Calculated properties

r²SCAN run on α-niobium dioxide, nitrogen interstitial defect (remark: this charge state isn't settled) finished: nitrogen Bader net charge at a total defect charge of +3 = -1.37 e, nitrogen Bader net charge at a total defect charge of +1 = -1.38 e, nitrogen Bader net charge at a total defect charge of -3 = -1.39 e
r²SCAN run on Al₃GaP₄ (P4̄3m), nitrogen interstitial defect, alloy with ordered site occupancies (remark: this charge state isn't settled) finished: nitrogen Bader net charge at a total defect charge of +1 = -2.22 e